Calculated properties

Within r2SCAN, Y3Ga2Si3 (Cmcm, no. 63) is found to have a Ga-site Vzz of -3.60 ×10²¹ V/m², a quadrupole asymmetry parameter for gallium of 0.16, an abs(CQ) for Ga of 14.9 MHz and a frequency of the uppermost Ga NQR line of 7.49 MHz.